DFT results

[r²SCAN] BaLaSn2O6 in P4/mmm (remark: doubtful): D_calc = 6.909 g/cm³
[DD-r2SCANH] Ba2CN2Cl2 in C2/m: calculated VBM–CBM gap = 6.59 eV